{"compound": "MoW2Se3Te3", "space_group": "Cm", "method": "LDA", "remark": "doubtful: it includes the strain energy of another functional's geometry", "formation energy referenced to the R3m phases of MoSeTe and WSeTe [meV per atom]": -1.630}